{"formula": "zinc blende AlAs", "case": "substitutional silicon on the aluminum site complexed with interstitial hydrogen (Si_Al–Hᵢ), charge 0", "xc": "r²SCAN", "remark": "such values missed their lab check; one k-point can split like atoms by about 0.3 eV", "initial-state As 3d core-level binding-energy shift relative to the perfect crystal, averaged over 3 atoms 2.5 Å from the defect center [eV]": 0.32, "initial-state As 3d core-level binding-energy shift relative to the perfect crystal (single atom 3.6 Å from the defect center, lower value of the 2 inequivalent sites at that distance) [eV]": -0.22, "initial-state As 3d core-level binding energy shift relative to the pristine crystal, averaged over 3 atoms at 3.6 Å from the defect center (higher value of 2 inequivalent site types at that distance) [eV]": 0.00}
{"formula": "zinc blende BAs", "case": "substitutional carbon on the arsenic site complexed with substitutional silicon on the boron site (CAs–SiB), charge 0", "xc": "r²SCAN", "remark": "such values missed their lab check; one k-point can split like atoms by about 0.3 eV", "initial-state As 3d core-level binding-energy shift relative to the perfect crystal, averaged over 3 atoms 2.9 Å from the defect center [eV]": 0.16, "initial-state As 3d core-level binding-energy shift relative to the perfect crystal, averaged over 5 atoms 3.4 Å from the defect center [eV]": -0.07, "initial-state As 3d core-level binding-energy shift relative to the perfect crystal, averaged over 3 atoms 4.0 Å from the defect center [eV]": -0.15}
{"formula": "ZB GaAs", "case": "substitutional boron on the gallium site complexed with substitutional zinc on the gallium site (BGa–ZnGa), charge -1", "xc": "r²SCAN", "remark": "such values missed their lab check; one k-point can split like atoms by about 0.3 eV", "As 3d EB(defective) − EB(pristine) in the initial-state picture for an atom 1.2 Å from the defect centre [eV]": -0.32, "initial-state As 3d core-level binding-energy shift relative to the perfect crystal, averaged over 2 atoms 2.9 Å from the defect center [eV]": 0.01, "initial-state As 3d core-level binding-energy shift relative to the perfect crystal, averaged over 2 atoms 3.2 Å from the defect center [eV]": -0.56, "As 3d EB(defective) − EB(pristine) in the initial-state picture for an atom 3.9 Å from the defect centre [eV]": 0.04, "As 3d EB(defective) − EB(pristine) in the initial-state picture for an atom 4.2 Å from the defect centre [eV]": -0.52}